DFT results

compound  symmetry  case  functional  theoretical band gap E_g [eV]
InGaAl3As5  R3m  on the lattice of InGaAl3P5  HISS  1.59
MgZnHgO₃  P2/m  -1% uniaxial strain along [001]  rev-vdW-DF2  0.94